Calculated properties

Compound; System; Method; Remark; Result
gas-phase reaction In(Me-amd) → In + Me-amd; Me-amd: N,N'-dimethylacetamidinato; a collision-limit estimate on CCSD(T)//PBE0-D3(BJ); "not checked against measurements; spin-orbit coupling is treated only roughly; the program warned about an electronic state"; "log10 of an upper bound on the high-pressure rate constant in s⁻¹ (200 °C) -18.3; log10 of an upper bound on the high-pressure rate constant in s⁻¹ (300 °C) -12.3; log10 of an upper bound on the high-pressure rate constant in s⁻¹ (400 °C) -8.0"
gas-phase reaction Zr(nPr)(OMe)3 → Zr(OMe)3 + nPr; -; a collision-limit estimate on ωB97M(2)//PBE0-D3(BJ); not checked against measurements; log10 of an upper bound on the high-pressure rate constant in s⁻¹ (400 °C) -1.6